When an M-phase (P21/c) ZrO2 (001) film with 6 layers of metal ions and vacuum on both sides (2×1 lateral cell (54 Å²), no adsorbates, 1 substitutional Y at Zr sites and 1 H_i, dopants in cation layer 1 from the surface) is calculated with PBEsol on r²SCAN+rVV10 geometries (remark: not checked against measurements), the solution energy (taking up bixbyite Y2O3 and H2O and giving off monoclinic ZrO2) is -1.324 eV per Y and the change on doping in the vacuum-level step (face near the dopants minus far face) is -1.19 eV.
We ran LDA on r²SCAN+rVV10 geometries on an unsupported (100) nanosheet comprising 6 cationic layers of orthorhombic Pca21-Hf0.5Zr0.5O2 (polar axis c, Hf and Zr in alternate planes, 1×2 cell, bare, doped with 1 Y for Hf and 1 interstitial H per 51 Å² cell, dopants in the second cation layer at the face with the lower vacuum level before doping) (remark: not checked against measurements; includes a move of the H to the surface) and found that its solution energy (taking up bixbyite Y2O3 and H2O and giving off monoclinic HfO2) is -1.172 eV per Y and its change on doping in the vacuum-level step (face with the higher vacuum level before doping minus face with the lower vacuum level before doping) is 1.45 eV.
When an unsupported (010) nanosheet comprising 6 cationic layers of orthorhombic Pca21-HfO2 (polar axis c, 2×1 cell, bare, doped with 2 Y for Hf and 1 O vacancy per 53 Å² cell, dopants in the outermost cation layer at the face with the higher vacuum level before doping) is calculated with r²SCAN+rVV10 (remark: not checked against measurements), the solution energy (taking up bixbyite Y2O3 and giving off monoclinic HfO2) is -0.239 eV per Y and the change on doping in the vacuum-level step (face with the higher vacuum level before doping minus face with the lower vacuum level before doping) is -1.79 eV.